Calculated properties

- MgAs2Br2 in P-3m1: r2SCAN+rVV10 formation energy -1.0 eV per atom
- Mg5NiMnO8 in Immm: DFT (PBE) formation energy -2.1 eV per atom
- Li2Mn2Tl13O3 in C2/m: DFT (r2SCAN) formation energy -0.6 eV per atom
- Mn6Fe6Si5 in I4/mmm: DFT (PBE) formation energy 0.0 eV per atom
- OsSeS in Pca21: DFT (r2SCAN) formation energy -0.4 eV per atom
- Lu4Hf3O12 in P-1: hybrid DFT (HSE06) formation energy -3.7 eV per atom
- rhombohedral B13C2: DFT (r2SCAN) formation energy 1.1 eV per atom
- Na2IrO4 in C2/c: DFT (r2SCAN) formation energy -1.3 eV per atom
- lithium chromium oxide (LiCrO2) in Fd-3m: hybrid DFT (HSE06) formation energy -2.3 eV per atom
- PdI2Br2 in Pbam: rev-vdW-DF2 formation energy -0.2 eV per atom
- CsLiMg2Bi2 in P-3m1: DFT (r2SCAN) formation energy -0.6 eV per atom
- Na4O(N3)2 in Cmce: DFT (r2SCAN) formation energy -0.4 eV per atom